{"formula": "interstitial Cl in non-crystalline In-Ga oxide of metal ratio In:Ga = 3:1", "case": "mean across sites, EF at CBM, reservoir ½Cl2", "xc": "DD-PBE0", "remark": "a learned potential made the glass; not checked against measurements", "E^f (q = -1) [eV]": -0.29}
{"formula": "COOH adsorbate on Ru(10-15) predosed with 1.2 dmbd per square nanometre", "case": "1.69 nm² cell, dmbd: 2,3-dimethylbutadiene", "xc": "RPBE//rev-vdW-DF2", "remark": "the same calculation in rev-vdW-DF2 missed its lab check on clean surfaces", "formation energy relative to H2O(g), CH4(g) and H2(g) [eV]": 1.53}